Calculated properties

When an O atom (bonded to 2 In and 2 Zn; 3.09 Å from the defect) at an O vacancy holding one H (charge -1; as H on metal; the missing O was bonded to 2 In and 1 Ga; nearest metals In at 1.9 Å, Ga at 2.1 Å, In at 2.3 Å, Zn at 2.7 Å and Zn at 3.2 Å) in amorphous 2:1:1 indium-gallium-zinc oxide is calculated with LAK on r2SCAN geometries (remark: such values missed their lab check; a learned potential made the glass; it may ionize in a larger cell; metals trap two of the electrons, and in HSE06 such forms are almost never as stable as charge +1), the quadrupole coupling C_Q of ¹⁷O is -1.21 MHz.

We ran LAK on r2SCAN geometries on an O atom (bonded to 1 In and 3 Zn; 2.66 Å from the defect) at an O vacancy holding two H (charge +2; as one H on metal and a hydroxyl; the missing O was bonded to 1 Ga and 3 Zn; nearest metals Zn at 1.8 Å, Zn at 1.9 Å, Zn at 2.7 Å, Ga at 3.1 Å and In at 3.4 Å) in InGaZnO4 in the amorphous phase (remark: such values missed their lab check; a learned potential made the glass; the sign means little, as η is near 1) and found that its quadrupole coupling C_Q of ¹⁷O is 1.73 MHz.

We ran r2SCAN with semicore states on an O atom (bonded to 2 In and 2 Zn at 1.97 to 2.30 Å) in a-InZnO (In:Zn = 2:1) (defect-free, quenched sample 2) (remark: such values missed their lab check; a learned potential made the glass) and found that its quadrupole coupling C_Q of ¹⁷O is 2.40 MHz.

When an O atom (bonded to 2 In and 2 Zn at 1.98 to 2.16 Å) in amorphous 3:1:2 indium-gallium-zinc oxide (defect-free, quenched sample 4) is calculated with r2SCAN with semicore states (remark: such values missed their lab check; a learned potential made the glass), the quadrupole coupling C_Q of ¹⁷O is -2.64 MHz.

We ran HSE06 on r2SCAN geometries on an O atom (neighbours Zn at 1.89 Å (which has 3 O), In at 2.18 Å (5 O), In at 2.27 Å (5 O), In at 2.27 Å (5 O); 2.61 Å from the defect) at an O vacancy (charge +2; the missing O was bonded to 2 In and 2 Zn; nearest metals Zn at 2.3 Å, In at 2.6 Å, Zn at 2.8 Å, In at 2.8 Å and Ga at 3.1 Å) in amorphous In-Ga-Zn oxide (In:Ga:Zn = 5:1:3) (remark: such values missed their lab check; a learned potential made the glass; includes a lasting rearrangement of the glass) and found that its quadrupole coupling C_Q of ¹⁷O is -2.05 MHz and its field-gradient asymmetry η is 0.87.

We ran HSE06 on r2SCAN geometries on an O atom (bonded to 4 In; 2.98 Å from the defect) at an O vacancy holding one H (charge +1; as H on metal; the missing O was bonded to 3 In and 1 Zn; nearest metals In at 2.0 Å, In at 2.2 Å, Zn at 2.3 Å, In at 2.4 Å and Zn at 3.2 Å) in amorphous In-Ga-Zn oxide (In:Ga:Zn = 4:1:1) (remark: such values missed their lab check; a learned potential made the glass) and found that its quadrupole coupling C_Q of ¹⁷O is -1.34 MHz.

When an O atom (bonded to 3 In; to 4 In without the defect; 1.86 Å from the defect) at an O vacancy (charge +2; the missing O was bonded to 4 In; nearest metals In at 2.1 Å, In at 2.2 Å, In at 2.3 Å, In at 2.7 Å and In at 3.5 Å) in In2O3 in the amorphous phase is calculated with DFT (r2SCAN) (remark: such values missed their lab check; a learned potential made the glass; the structure isn't a minimum in HSE06; includes a lasting rearrangement of the glass), the quadrupole coupling C_Q of ¹⁷O is 6.45 MHz and the field-gradient asymmetry η is 0.26.

We ran HSE06 on r2SCAN geometries on an O atom (bonded to 1 Ga and 2 Zn at 1.85 to 1.93 Å) in amorphous 1:1:2 indium-gallium-zinc oxide (defect-free, quenched sample 1) (remark: such values missed their lab check; a learned potential made the glass) and found that its quadrupole coupling C_Q of ¹⁷O is 4.41 MHz.